DFT results

r2SCAN shifted to the HSE06 gap run on La11Mn3C18 (#148) finished: refractive index at long wavelengths = 4.21, electronic permittivity = 17.7, refractive index at 589 nm = 4.46, birefringence at long wavelengths = 0.823, birefringence at 589 nm = 1.136, onset of direct absorption at 1 per μm = 0.90 eV
r2SCAN+rVV10 shifted to the HSE06 gap run on Rb2PuO2Cl4 (#12) finished: refractive index at long wavelengths = 1.75, electronic permittivity = 3.08, refractive index at 589 nm = 1.80, birefringence at long wavelengths = 0.033, birefringence at 589 nm = 0.044, Abbe number = 19
r2SCAN+rVV10 shifted to the HSE06 gap run on ordered K0.5Na0.5PbBr3 (#146) finished: refractive index at long wavelengths = 2.00, electronic permittivity = 4.00, refractive index at 589 nm = 2.10, birefringence at long wavelengths = 0.010, birefringence at 589 nm = 0.010, Abbe number = 13
r2SCAN+rVV10 shifted to the HSE06 gap run on CsH2ICl8 (#2) finished: refractive index at long wavelengths = 2.08, electronic permittivity = 4.33, refractive index at 589 nm = 2.25, birefringence at long wavelengths = 0.045, birefringence at 589 nm = 0.042, Abbe number = 6.8